crystal  space group  method  remark  BaSrZrSnO₆–BaSrZrPbO₆ mixing energy (P42/mmc endmembers as reference) [meV atom⁻¹]
tetragonal Ba2 O12 Pb1 Sn1 Sr2 Zr2  P-4m2  SCAN  doubtful: it includes the strain energy of another functional's geometry  1.338